Simulation summary

| Crystal | Symmetry | Theory | Result |
|---|---|---|---|
| delafossite CuAlO2 | R-3m | mTASK | calculated direct gap Eg,dir 3.358 eV |
| V2CTe | P63/mmc | MS-PBEl | near-Fermi-level density of states (DOS, window half-width ≈ 0.2 eV) 0.878 states/eV per atom |